First-principles data

compound & symmetry & method & result \\
\hline
tetragonal MgSiF$_{6}$ & I4/m, No. 87 & G0W0 from r2SCAN & offset of the lowest direct bandgap above the fundamental bandgap in one-shot GW before excitonic corrections 0.00 eV \\
tetragonal K$_{4}$Mn$_{3}$F$_{11}$ & P4mm, No. 99 & r2SCAN+U & volume 16.0 A^3/atom \\
Mn4Te3S & Cmcm & HSE06 & calculated VBM–CBM gap 1.47 eV \\
cubic Rb$_{2}$NiBr$_{6}$ & Fm$\bar{3}$m, No. 225 & r2SCAN+rVV10 & magnetic moment 0.22 μ_B/atom \\